Calculated properties

| Formula | Space group | Case | Theory | Result |
|---|---|---|---|---|
| CaLa₂ThN₄ (100) | I4/mmm | 12.8 Å film | r²SCAN+D4 | ionization potential 2.83 eV |
| BaYPd₂Ga₂ (112̄0) | P3̄m1 | 9.0 Å film | r2SCAN | N(E) within ~0.2 eV of EF 0.744 states/eV per atom |